First-principles data

According to r2SCAN meta-GGA, B2 C1 Ti2 [R-3m, rhombohedral] (spin-orbit: if heavy) has a phonon-limited resistivity at 300 K along the most conductive direction (r2SCAN, with any spin-orbit correction) of 6.40 micro-ohm cm, a r2SCAN electrical resistivity anisotropy ratio (max/min, including any SOC correction) of 1.05, a r2SCAN Ziman electron-phonon resistivity at 77 K, SOC-corrected where applicable of 0.17 micro-ohm cm, a (1/ρ)(dρ/dT) of the phonon-limited resistivity at 300 K in r2SCAN with any SOC correction of 0.564 % per K, an electron transport relaxation time τ_tr at 300 K (Drude model, r2SCAN, incl. any SOC correction) of 51.2 fs and a plasma frequency (r2SCAN, with any SOC correction) of 3.80 eV. At the r2SCAN meta-GGA level, Al1 B8 Nb2 Ti1 [P6/mmm, hexagonal] shows a phonon-limited resistivity at 300 K along the most conductive direction (r2SCAN, with any spin-orbit correction) of 11.24 micro-ohm cm. According to r2SCAN meta-GGA, Ba3 Cu2 Pd2 [R-3m, rhombohedral] (spin-orbit: if heavy) has a phonon-limited resistivity at 300 K along the most conductive direction (r2SCAN, with any spin-orbit correction) of 20.83 micro-ohm cm, a r2SCAN electrical resistivity anisotropy ratio (max/min, including any SOC correction) of 1.90, a r2SCAN Ziman electron-phonon resistivity at 77 K, SOC-corrected where applicable of 5.32 micro-ohm cm, a (1/ρ)(dρ/dT) of the phonon-limited resistivity at 300 K in r2SCAN with any SOC correction of 0.343 % per K, an electron transport relaxation time τ_tr at 300 K (Drude model, r2SCAN, incl. any SOC correction) of 18.8 fs and a ħω_p (r²SCAN) of 3.25 eV. At the r2SCAN meta-GGA level, ScZrPd6 [Fm-3m] (spin-orbit: if heavy) shows a phonon-limited resistivity at 300 K along the most conductive direction (r2SCAN, with any spin-orbit correction) of 5.58 micro-ohm cm, a r2SCAN electrical resistivity anisotropy ratio (max/min, including any SOC correction) of 1.00, a r2SCAN Ziman electron-phonon resistivity at 77 K, SOC-corrected where applicable of 0.80 micro-ohm cm, a (1/ρ)(dρ/dT) of the phonon-limited resistivity at 300 K in r2SCAN with any SOC correction of 0.365 % per K, a Drude transport lifetime τ_tr at T = 300 K of 54.4 fs and a ħω_p (r²SCAN) of 4.01 eV. According to r2SCAN meta-GGA, Ca2Sc3N4 [R-3m] (spin-orbit: if heavy) has a phonon-limited resistivity at 300 K along the most conductive direction (r2SCAN, with any spin-orbit correction) of 4.46 micro-ohm cm, a r2SCAN electrical resistivity anisotropy ratio (max/min, including any SOC correction) of 300.86, a r2SCAN Ziman electron-phonon resistivity at 77 K, SOC-corrected where applicable of 0.41 micro-ohm cm, a (1/ρ)(dρ/dT) of the phonon-limited resistivity at 300 K in r2SCAN with any SOC correction of 0.451 % per K, an electron transport relaxation time τ_tr at 300 K (Drude model, r2SCAN, incl. any SOC correction) of 169.7 fs and a plasma frequency (r2SCAN, with any SOC correction) of 2.08 eV. According to r2SCAN meta-GGA, Ca1 Cu2 H6 K1 [Fm-3m, cubic] (spin-orbit: if heavy) has a phonon-limited resistivity at 300 K along the most conductive direction (r2SCAN, with any spin-orbit correction) of 17.73 micro-ohm cm, a r2SCAN electrical resistivity anisotropy ratio (max/min, including any SOC correction) of 1.00, a r2SCAN Ziman electron-phonon resistivity at 77 K, SOC-corrected where applicable of 0.94 micro-ohm cm, a phonon-limited (1/ρ)(dρ/dT) at T = 300 K of 0.629 % per K, an electron transport relaxation time τ_tr at 300 K (Drude model, r2SCAN, incl. any SOC correction) of 12.9 fs and a plasma frequency (r2SCAN, with any SOC correction) of 4.62 eV. According to r2SCAN meta-GGA, Mg1 O1 Sc3 [Pm-3m, cubic] (spin-orbit: if heavy) has a phonon-limited resistivity at 300 K along the most conductive direction (r2SCAN, with any spin-orbit correction) of 27.90 micro-ohm cm, a r2SCAN electrical resistivity anisotropy ratio (max/min, including any SOC correction) of 1.00, a r2SCAN Ziman electron-phonon resistivity at 77 K, SOC-corrected where applicable of 2.42 micro-ohm cm, a (1/ρ)(dρ/dT) of the phonon-limited resistivity at 300 K in r2SCAN with any SOC correction of 0.403 % per K, an electron transport relaxation time τ_tr at 300 K (Drude model, r2SCAN, incl. any SOC correction) of 21.7 fs and a ħω_p (r²SCAN) of 2.84 eV. At the r2SCAN meta-GGA level, C54 titanium digermanide (spin-orbit: if heavy) shows a phonon-limited resistivity at 300 K along the most conductive direction (r2SCAN, with any spin-orbit correction) of 12.93 micro-ohm cm, a r2SCAN electrical resistivity anisotropy ratio (max/min, including any SOC correction) of 1.19, a phonon-limited electrical resistivity at 77 K from the Ziman formula of 1.72 micro-ohm cm, a (1/ρ)(dρ/dT) of the phonon-limited resistivity at 300 K in r2SCAN with any SOC correction of 0.378 % per K, an electron transport relaxation time τ_tr at 300 K (Drude model, r2SCAN, incl. any SOC correction) of 14.0 fs and a plasma frequency (r2SCAN, with any SOC correction) of 5.02 eV.